First-principles data

gaseous SnCl3(dmae), name: trichloro(2-dimethylaminoethoxo)tin by ωB97M-V//ωB97X-D3(BJ) => O 2p weight in the hole orbital created by vertical ionization 70 %, H 1s weight in the hole orbital created by vertical ionization 14 %, C 2p weight in the hole orbital created by vertical ionization 6 %, Cl 3p weight in the hole orbital created by vertical ionization 6 %, rms radius of the hole orbital for vertical ionization 1.6 Å
gaseous ZnCl(OSiH3), name: chloro(siloxo)zinc by ωB97M-V//ωB97X-D3(BJ) => O 2p weight in the hole orbital created by vertical ionization 55 %, H 1s weight in the hole orbital created by vertical ionization 32 %, Si 3p weight in the hole orbital created by vertical ionization 5 %, rms radius of the hole orbital for vertical ionization 1.8 Å
gaseous Mg(O2CH)2, name: bis(formato)magnesium by ωB97M-V//ωB97X-D3(BJ) => O 2p weight in the hole orbital created by vertical ionization 99 %, rms radius of the hole orbital for vertical ionization 2.2 Å
gaseous CuH(dmap), name: (1-dimethylamino-2-propoxo)hydridocopper by ωB97M-V//ωB97X-D3(BJ) => O 2p weight in the hole orbital created by vertical ionization 73 %, H 1s weight in the hole orbital created by vertical ionization 10 %, Cu 3d weight in the hole orbital created by vertical ionization 9 %, C 2p weight in the hole orbital created by vertical ionization 5 %, rms radius of the hole orbital for vertical ionization 1.4 Å
gaseous SnMe3(OiPr), name: isopropoxotrimethyltin by ωB97M-V//ωB97X-D3(BJ) => O 2p weight in the hole orbital created by vertical ionization 65 %, C 2p weight in the hole orbital created by vertical ionization 23 %, H 1s weight in the hole orbital created by vertical ionization 8 %, rms radius of the hole orbital for vertical ionization 1.8 Å
gaseous SiF3(OH), name: trifluoro(hydroxy)silane by ωB97M-V//ωB97X-D3(BJ) => O 2p weight in the hole orbital created by vertical ionization 81 %, F 2p weight in the hole orbital created by vertical ionization 17 %, rms radius of the hole orbital for vertical ionization 1.3 Å
gaseous Si(OMe)3(OiPr), name: isopropoxytrimethoxysilane by ωB97M-V//ωB97X-D3(BJ) => O 2p weight in the hole orbital created by vertical ionization 70 %, C 2p weight in the hole orbital created by vertical ionization 19 %, H 1s weight in the hole orbital created by vertical ionization 7 %, rms radius of the hole orbital for vertical ionization 2.0 Å
gaseous Me2SO2, name: dimethyl sulfone by ωB97M-V//ωB97X-D3(BJ) => O 2p weight in the hole orbital created by vertical ionization 59 %, C 2p weight in the hole orbital created by vertical ionization 30 %, weight of the vertical-ionisation hole orbital outside the span of the occupied free-atom shells 6 %, rms radius of the hole orbital for vertical ionization 1.7 Å
gaseous AsOCl, name: chlorooxoarsenic by ωB97M-V//ωB97X-D3(BJ) => O 2p weight in the hole orbital created by vertical ionization 64 %, Cl 3p weight in the hole orbital created by vertical ionization 21 %, As 4s weight in the hole orbital created by vertical ionization 8 %, As 4p weight in the hole orbital created by vertical ionization 5 %, rms radius of the hole orbital for vertical ionization 1.7 Å
gaseous PO(OH), name: hydroxooxophosphorus by ωB97M-V//ωB97X-D3(BJ) => O 2p weight in the hole orbital created by vertical ionization 64 %, P 3s weight in the hole orbital created by vertical ionization 17 %, P 3p weight in the hole orbital created by vertical ionization 12 %, rms radius of the hole orbital for vertical ionization 1.5 Å
gaseous GaH(OH)2, name: hydridodihydroxogallium by ωB97M-V//ωB97X-D3(BJ) => O 2p weight in the hole orbital created by vertical ionization 99 %, rms radius of the hole orbital for vertical ionization 1.7 Å
gaseous Ag(O2CH), name: (formato)silver by ωB97M-V//ωB97X-D3(BJ) => O 2p weight in the hole orbital created by vertical ionization 84 %, Ag 4d weight in the hole orbital created by vertical ionization 14 %, rms radius of the hole orbital for vertical ionization 1.6 Å